Formula  Symmetry  Functional  Volume [Å³/atom]
Fe2IrO8Tc  Imm2, no. 44  r2SCAN meta-GGA  10.4